DFT results

CH3OH* dissociation to CH2OH* + H* on CH3/Ru(0001) with 5.9 CH3 species/nm², supercell area of 1.02 nm² / harmonic transition-state theory on r2SCAN+rVV10//rev-vdW-DF2 (remark: the same calculation in rev-vdW-DF2 missed its lab check on clean surfaces' barriers; any barrier to entering the layer is left out) / log10 of the unblocked reaction probability per gas-surface encounter at 300 °C (no blocking by the layer): -4.9
the reaction Rh(C2H4)2(Cp)* → Rh(cyclo[CCHCHCHCH])(C2H4)2* + H* on Rh(211) precovered with 7.3 CO per nm², 1.78 nm² cell / harmonic transition-state theory on rev-vdW-DF2 (remark: this method missed its lab check on clean surfaces' barriers; may be too fast, as any rise to the separated fragments isn't counted) / log10 of the unblocked reaction probability per gas-surface encounter at 300 °C (no blocking by the layer): 0.0
the reaction MoH2Cp2* → MoH2(cyclo[CCHCHCHCH])(Cp)* + H* on Mo(321) precovered with 1.8 (Cp) per nm², 1.67 nm² cell / harmonic transition-state theory on optB88-vdW//rev-vdW-DF2 (remark: the same calculation in rev-vdW-DF2 missed its lab check on clean surfaces' barriers; any barrier to entering the layer is left out; may be too fast, as any rise to the separated fragments isn't counted) / log10 of the unblocked reaction probability per gas-surface encounter at 300 °C (no blocking by the layer): 0.0